| Compound | System | Method | Remark | ¹⁷O C_Q [MHz] | η (EFG) |
|---|---|---|---|---|---|
| amorphous oxide with a metal composition of In:Ga:Zn = 2:3:1 | O atom (bonded to 1 In and 2 Ga; 1.95 Å from the defect) at interstitial H (charge +1; as a hydroxyl; nearest metals Ga at 2.5 Å, In at 2.6 Å, Ga at 2.7 Å, In at 2.9 Å and Ga at 2.9 Å) | r²SCAN | such values missed their lab check; a learned potential made the glass | -4.96 | 0.87 |
| gallium zinc oxide (amorphous, 5 Ga per 1 Zn) | O atom (bonded to 3 Ga; 3.23 Å from the defect) at an O vacancy holding one H (charge -1; as H on metal; the missing O was bonded to 2 Ga and 2 Zn; nearest metals Zn at 1.6 Å, Ga at 1.8 Å, Ga at 2.1 Å, Zn at 2.2 Å and Ga at 3.2 Å) | r²SCAN | such values missed their lab check; a learned potential made the glass; metals trap two of the electrons; the sign means little, as η is near 1 | -3.77 | 0.97 |